compound, system, functional, remark, result
amorphous Al2O3 on amorphous InGa3Zn2O8, "Ga vacancy with added H (charge -2; 1.6 Å into the amorphous InGa3Zn2O8 from the interface; nearest its centre are O at 1.0 Å, Zn at 1.3 Å and H at 1.3 Å) in a stack", PBEsol on HSE06 geometries, atoms' shifts narrowly missed their lab check; one small model of the interface; includes a wider rearrangement of the stack; atoms move off their sites, initial-state contribution to the defect-induced O 1s binding-energy shift of an atom 2.8 Å from the defect's center -0.53 eV; initial-state contribution to the defect-induced O 1s binding-energy shift of an atom 3.0 Å from the defect's center -0.58 eV; initial-state contribution to the defect-induced O 1s binding-energy shift of an atom 3.1 Å from the defect's center -0.44 eV; initial-state contribution to the defect-induced Al 2p binding-energy shift of an atom 3.2 Å from the defect's center -0.86 eV; initial-state contribution to the defect-induced In 3d binding-energy shift of an atom 3.3 Å from the defect's center -0.22 eV; initial-state contribution to the defect-induced Ga 2p binding-energy shift of an atom 3.4 Å from the defect's center -0.51 eV
clean Mo(110) + 3.6 Br/nm², "recoil ejection of Br from the surface, 4.458 eV primary knock-on atom Br in the topmost position, 3 Br–Mo bonds to the slab, directed along the normal toward vacuum, 0.84 nm² cell, 0 K, one simulation", r2SCAN molecular dynamics, -, potential energy gained by the system at time 16.5 fs 0.60 eV; potential energy gained by the system at time 35.34 fs 1.55 eV; potential energy gained by the system at time 53.53 fs 2.25 eV; potential energy gained by the system at time 79.4 fs 2.93 eV; potential energy gained by the system at time 110.61 fs 3.35 eV; potential energy gained by the system at time 140.23 fs 3.53 eV
wurtzite AlN, "beryllium–silicon complex (Be_Al–Si_Al), charge +1, spin 1/2, about Cs symmetry, nucleus: Al with 4 N at 1.87 to 1.89 Å, 1.89 Å from the atom with the most spin", PBEsol on HSE06 geometries, the isotropic part lacks core polarization, ²⁷Al isotropic hyperfine coupling constant -21.2 MHz; b(²⁷Al) = (A_∥ − A_iso)/2 0.89 MHz
OH adsorbed at a fluorinated α-Al2O3(0001) surface carrying 5.1 singly coordinated and 5.1 bridging F atoms per nm², "intact molecule, surface coverage 0.73 nm^-2", r2SCAN+rVV10, -, minimum O-Al distance between adsorbate O and surface Al 1.92 Å; largest change in O-H bond length on adsorption 0.002 Å